DFT results

- WC-type NbN: r2SCAN+rVV10 DOS within ~0.2 eV of EF 0.084 states/eV per atom
- tetragonal Ru4NbTaTi2 (#123): DFT-r2SCAN ΔHf -0.6 eV per atom
- CsCl-type CoSi (Pm-3m): WC (remark: doubtful) average vF 2.438 10⁵ m/s
- trigonal GaInNSb (#156), (11-20)-oriented surface, 7.7 Å slab: RPBE+D3 (remark: doubtful: it includes the strain energy of another functional's geometry) surface formation energy 0.3 J m⁻²
- monoclinic AlSc2YN4 (#10), neutral missing Al atom (v(Al)), 32-atom host supercell: DFT-r2SCAN average displacement of first-nearest-neighbor atoms away from the defect site 0.235 Å, maximum change in position of a host atom 0.259 Å
- orthorhombic SiC (#44), Ga on the Si site (Ga(Si)), doped at 1 in 16, biaxially strained by -3% in the (110) plane: DFT (LDA) (remark: doubtful: it includes the strain energy of another functional's geometry) ΔE_sub 2.9 eV
- Si2CGe (P3m1), N substituting for C, 1 in 9: DFT-PBE lattice parameter a 3.487 Å, lattice constant c 5.947 Å, average distance from the dopant site to its 4 nearest neighbors 2.080 Å, relative change in mean atomic volume 0.560 %
- MgCu2ZrC2 (P4/mmm): optB88-vdW DOS within ~0.4 eV of EF 0.474 states/eV per atom
- MgCd2Te2S (Imm2): DFT-r2SCAN calculated band gap 1.5 eV
- hexagonal MoW2NbS8 (#187), As on the S site (As(S)) (site 1 of 4), substituted fraction x = 1/24: PBE+D3(BJ) (remark: doubtful) DOS within ~0.4 eV of EF 0.279 states/eV per atom
- hexagonal AlRh3 (#194): DFT-PBEsol DOS within ~0.2 eV of EF 0.812 states/eV per atom
- Bi2Te2Se (R-3m), sheet, 2 layers: PBE+D3(BJ) valence band maximum below the vacuum level 5.1 eV